Formula & Space group & Method & Remark & Mixing energy relative to Hf$_2$ZrTiO$_8$ and Ge$_2$ZrTiO$_8$ in the P2 structure [meV per atom] \\
\hline
HfGeZrTiO$_8$ & P2, monoclinic & GGA-PBE & doubtful: the cell and its end members may not have kept one structure & 5.956 \\